Computed values

low-density a-InGaZnO4 (ρ = 4.75 g/cm³), O atom (neighbours Ga at 1.87 Å (which has 4 O), Ga at 1.88 Å (4 O), Zn at 1.91 Å (4 O)), defect-free, quenched sample 5, 1 eV broadening, energy scale calibrated to ZnO's measured peak | r2SCAN with a full core hole (remark: not checked against measurements; a learned potential made the glass) | O K-edge absorption intensity at the top of peak 1 of 3 (as a cross section): 1.41 Mb | O K-edge XANES peak height (absolute cross section, 2nd of 3 peaks): 0.93 Mb | maximum cross-section of the 3rd of 3 peaks in the O K-edge absorption spectrum: 0.43 Mb
amorphous indium zinc oxide with an atomic In:Zn ratio of 5:1, O atom (neighbours In at 2.12 Å (which has 5 O), In at 2.17 Å (5 O), In at 2.22 Å (6 O)), defect-free, quenched sample 6, 1 eV broadening, energy scale calibrated to ZnO's measured peak | r2SCAN with half a core hole (remark: not checked against measurements; a learned potential made the glass) | O K-edge absorption intensity at the top of peak 1 of 2 (as a cross section): 1.44 Mb | O K-edge XANES peak height (absolute cross section, 2nd of 2 peaks): 0.88 Mb
In-Ga-Zn oxide (amorphous, 2:1:2 metal atomic ratio), O atom (neighbours Ga at 1.86 Å (which has 5 O), Zn at 2.01 Å (4 O), In at 2.08 Å (5 O)), defect-free, quenched sample 5, 1 eV broadening, energy scale calibrated to ZnO's measured peak | r2SCAN with half a core hole (remark: not checked against measurements; a learned potential made the glass) | O K-edge absorption intensity at the top of peak 1 of 3 (as a cross section): 1.00 Mb | O K-edge XANES peak height (absolute cross section, 2nd of 3 peaks): 1.06 Mb | maximum cross-section of the 3rd of 3 peaks in the O K-edge absorption spectrum: 0.61 Mb
amorphous gallium zinc oxide with an atomic Ga:Zn ratio of 2:1, O atom (of a hydroxyl; neighbours Ga at 1.93 Å (which has 5 O), Zn at 2.18 Å (5 O), Zn at 2.24 Å (5 O); H at 0.971 Å; 0.97 Å from the defect) at interstitial H (charge +1; as a hydroxyl; nearest metals Ga at 2.3 Å, Zn at 2.6 Å, Zn at 2.6 Å, Ga at 3.0 Å and Zn at 3.3 Å), 1 eV broadening, energy scale calibrated to ZnO's measured peak | r2SCAN with half a core hole (remark: not checked against measurements; a learned potential made the glass) | O K-edge absorption intensity at the top of peak 1 of 3 (as a cross section): 1.74 Mb | O K-edge XANES peak height (absolute cross section, 2nd of 3 peaks): 0.86 Mb | maximum cross-section of the 3rd of 3 peaks in the O K-edge absorption spectrum: 0.67 Mb
amorphous indium gallium oxide with an atomic In:Ga ratio of 2:1, O atom (of a hydroxyl; neighbours Ga at 1.98 Å (which has 5 O), Ga at 2.10 Å (5 O), In at 2.14 Å (6 O); H at 1.005 Å; 1.01 Å from the defect) at interstitial H (charge +1; as a hydroxyl; nearest metals Ga at 2.5 Å, Ga at 2.6 Å, In at 2.7 Å, In at 2.8 Å and In at 2.9 Å), 1 eV broadening, energy scale calibrated to ZnO's measured peak | r2SCAN with half a core hole (remark: not checked against measurements; a learned potential made the glass) | O K-edge absorption intensity at the top of peak 1 of 3 (as a cross section): 0.81 Mb | O K-edge XANES peak height (absolute cross section, 2nd of 3 peaks): 1.05 Mb | maximum cross-section of the 3rd of 3 peaks in the O K-edge absorption spectrum: 1.48 Mb
In-Ga-Zn oxide (amorphous, 4:1:1 metal atomic ratio), O atom (neighbours In at 2.09 Å (which has 4 O), In at 2.17 Å (6 O), In at 2.19 Å (5 O), In at 2.27 Å (6 O)), defect-free, quenched sample 7, 1 eV broadening, energy scale calibrated to ZnO's measured peak | r2SCAN with half a core hole (remark: not checked against measurements; a learned potential made the glass) | O K-edge absorption intensity at the top of peak 1 of 3 (as a cross section): 1.00 Mb | O K-edge XANES peak height (absolute cross section, 2nd of 3 peaks): 0.85 Mb | maximum cross-section of the 3rd of 3 peaks in the O K-edge absorption spectrum: 0.95 Mb
amorphous In-Ga oxide (In:Ga = 1:2), O atom (neighbours Ga at 1.83 Å (which has 5 O), Ga at 1.90 Å (5 O), In at 2.23 Å (6 O)), defect-free, quenched sample 8, 1 eV broadening, energy scale calibrated to ZnO's measured peak | LAK with a full core hole on r2SCAN geometries (remark: not checked against measurements; a learned potential made the glass) | O K-edge absorption intensity at the top of peak 1 of 3 (as a cross section): 0.83 Mb | O K-edge XANES peak height (absolute cross section, 2nd of 3 peaks): 1.03 Mb | maximum cross-section of the 3rd of 3 peaks in the O K-edge absorption spectrum: 0.91 Mb
amorphous indium gallium oxide with an atomic In:Ga ratio of 1:5, O atom (neighbours Ga at 1.87 Å (which has 4 O), Ga at 1.93 Å (4 O), Ga at 1.95 Å (5 O); 2.26 Å from the defect) at an O vacancy (charge 0; the missing O was bonded to 1 In and 2 Ga; nearest metals Ga at 1.6 Å, Ga at 2.1 Å, In at 2.2 Å, Ga at 3.0 Å and Ga at 3.3 Å), 1 eV broadening, energy scale calibrated to ZnO's measured peak | r2SCAN with half a core hole (remark: not checked against measurements; a learned potential made the glass) | O K-edge absorption intensity at the top of peak 1 of 3 (as a cross section): 1.28 Mb | O K-edge XANES peak height (absolute cross section, 2nd of 3 peaks): 0.85 Mb | maximum cross-section of the 3rd of 3 peaks in the O K-edge absorption spectrum: 0.91 Mb
Ga2O3 with an amorphous structure, O atom (neighbours Ga at 1.83 Å (which has 4 O), Ga at 2.01 Å (5 O), Ga at 2.10 Å (5 O); 2.22 Å from the defect) at an O vacancy (charge +2; the missing O was bonded to 3 Ga; nearest metals Ga at 1.8 Å, Ga at 2.5 Å, Ga at 2.5 Å, Ga at 2.5 Å and Ga at 3.1 Å), 1 eV broadening, energy scale calibrated to ZnO's measured peak | LAK with a full core hole on r2SCAN geometries (remark: not checked against measurements; a learned potential made the glass; includes a lasting rearrangement of the glass) | O K-edge absorption intensity at the top of peak 1 of 4 (as a cross section): 1.03 Mb | O K-edge XANES peak height (absolute cross section, 2nd of 4 peaks): 1.03 Mb | maximum cross-section of the 3rd of 4 peaks in the O K-edge absorption spectrum: 0.78 Mb | maximum cross-section of the 4th of 4 peaks in the O K-edge absorption spectrum: 0.36 Mb
In-Ga-Zn oxide (amorphous, 2:3:1 metal atomic ratio), O atom (neighbours Ga at 1.80 Å (which has 4 O), Ga at 1.86 Å (5 O)), defect-free, quenched sample 4, 1 eV broadening, energy scale calibrated to ZnO's measured peak | LAK with a full core hole on r2SCAN geometries (remark: not checked against measurements; a learned potential made the glass) | O K-edge absorption intensity at the top of peak 1 of 4 (as a cross section): 1.06 Mb | O K-edge XANES peak height (absolute cross section, 2nd of 4 peaks): 0.83 Mb | maximum cross-section of the 3rd of 4 peaks in the O K-edge absorption spectrum: 0.62 Mb | maximum cross-section of the 4th of 4 peaks in the O K-edge absorption spectrum: 0.36 Mb
amorphous In-Ga-Zn oxide (In:Ga:Zn = 2:1:1), O atom (neighbours Ga at 1.80 Å (which has 4 O), In at 2.09 Å (6 O), In at 2.19 Å (5 O)), defect-free, quenched sample 7, 1 eV broadening, energy scale calibrated to ZnO's measured peak | r2SCAN with a full core hole (remark: not checked against measurements; a learned potential made the glass) | O K-edge absorption intensity at the top of peak 1 of 3 (as a cross section): 1.11 Mb | O K-edge XANES peak height (absolute cross section, 2nd of 3 peaks): 0.69 Mb | maximum cross-section of the 3rd of 3 peaks in the O K-edge absorption spectrum: 0.70 Mb
In-Ga-Zn oxide (amorphous, 3:2:1 metal atomic ratio), O atom (of a hydroxyl; neighbours Ga at 2.05 Å (which has 6 O), In at 2.26 Å (5 O), In at 2.54 Å (5 O); H at 0.984 Å; 0.98 Å from the defect) at interstitial H (charge +1; as a hydroxyl; nearest metals Ga at 2.4 Å, In at 2.6 Å, Zn at 2.6 Å, Ga at 2.8 Å and In at 3.1 Å), 1 eV broadening, energy scale calibrated to ZnO's measured peak | r2SCAN with a full core hole (remark: not checked against measurements; a learned potential made the glass) | O K-edge absorption intensity at the top of peak 1 of 3 (as a cross section): 1.08 Mb | O K-edge XANES peak height (absolute cross section, 2nd of 3 peaks): 1.06 Mb | maximum cross-section of the 3rd of 3 peaks in the O K-edge absorption spectrum: 0.98 Mb
In-Ga-Zn oxide (amorphous, 2:1:3 metal atomic ratio), O atom (neighbours Zn at 1.85 Å (which has 3 O), Zn at 1.93 Å (4 O), In at 2.07 Å (5 O); 3.37 Å from the defect) at an O vacancy (charge +2; the missing O was bonded to 1 Ga and 3 Zn; nearest metals Zn at 2.3 Å, Zn at 2.4 Å, Zn at 2.6 Å, Ga at 3.0 Å and Zn at 3.4 Å), 1 eV broadening, energy scale calibrated to ZnO's measured peak | r2SCAN with a full core hole (remark: not checked against measurements; a learned potential made the glass) | O K-edge absorption intensity at the top of peak 1 of 4 (as a cross section): 0.96 Mb | O K-edge XANES peak height (absolute cross section, 2nd of 4 peaks): 0.92 Mb | maximum cross-section of the 3rd of 4 peaks in the O K-edge absorption spectrum: 0.75 Mb | maximum cross-section of the 4th of 4 peaks in the O K-edge absorption spectrum: 0.52 Mb
amorphous gallium zinc oxide with an atomic Ga:Zn ratio of 1:5, O atom (neighbours Ga at 1.84 Å (which has 4 O), Zn at 1.99 Å (5 O), Zn at 1.99 Å (4 O), Zn at 2.11 Å (5 O)), defect-free, quenched sample 3, 1 eV broadening, energy scale calibrated to ZnO's measured peak | r2SCAN with half a core hole (remark: not checked against measurements; a learned potential made the glass) | O K-edge absorption intensity at the top of peak 1 of 3 (as a cross section): 1.01 Mb | O K-edge XANES peak height (absolute cross section, 2nd of 3 peaks): 1.20 Mb | maximum cross-section of the 3rd of 3 peaks in the O K-edge absorption spectrum: 0.82 Mb
amorphous gallium zinc oxide with an atomic Ga:Zn ratio of 1:1, O atom (neighbours Ga at 1.81 Å (which has 4 O), Ga at 1.92 Å (5 O), Zn at 1.94 Å (4 O)), defect-free, quenched sample 3, 1 eV broadening, energy scale calibrated to ZnO's measured peak | r2SCAN with a full core hole (remark: not checked against measurements; a learned potential made the glass) | O K-edge absorption intensity at the top of peak 1 of 3 (as a cross section): 1.18 Mb | O K-edge XANES peak height (absolute cross section, 2nd of 3 peaks): 0.86 Mb | maximum cross-section of the 3rd of 3 peaks in the O K-edge absorption spectrum: 0.82 Mb
amorphous indium zinc oxide with an atomic In:Zn ratio of 2:1, O atom (neighbours In at 2.08 Å (which has 6 O), In at 2.12 Å (5 O), In at 2.14 Å (5 O)), defect-free, quenched sample 4, 1 eV broadening, energy scale calibrated to ZnO's measured peak | r2SCAN with a full core hole (remark: not checked against measurements; a learned potential made the glass) | O K-edge absorption intensity at the top of peak 1 of 3 (as a cross section): 1.05 Mb | O K-edge XANES peak height (absolute cross section, 2nd of 3 peaks): 0.58 Mb | maximum cross-section of the 3rd of 3 peaks in the O K-edge absorption spectrum: 0.67 Mb